Calculated properties

LuPaO4 in P4/mmm / HSE06 hybrid DFT / calculated band gap: 4.0 eV
MnP-type PdGe / r2SCAN meta-GGA / magnetic moment: 0.0 μB per atom